Computed values

Task: estimate the ωB97M-V with measured sublimation enthalpies result for the reaction Co(Me-amd)2(g) + 8 N2O(g) → Co(s) + 4 CO2(g) + 4 HCN(g) + 7 H2(g) + 8 N2(g) (Me-amd: N,N'-dimethylacetamidinate) (remark: this method missed its lab check).
Answer: reaction enthalpy at 298 K -18.92 eV